Computed values

orthorhombic PdCo$_2$SiO$_4$ in Fmm2 (ε$_{biax}$ = +3% in the (001) plane, all other strains zero) was studied in DFT-r2SCAN, where its total magnetic moment per atom equals 0.8 μB/atom. Within PBEsol+SOC, rhombohedral Pt$_3$CoIr$_4$Sr$_8$ in R3m is found to have a total magnetic moment per atom of 0.1 μB/atom. Ca2RuIrO6 in C2/m was studied in DFT-r2SCAN (remark: doubtful: the run may have ended in a false, metastable or unconverged electronic or spin state), where its total magnetic moment per atom equals 0.2 μB/atom. Within rev-vdW-DF2, trigonal V$_2$Sn$_2$SSe$_7$ in P3m1 (same cell size and shape as Ti$_2$V$_2$SSe$_7$) is found to have a total magnetic moment per atom of 0.1 μB/atom.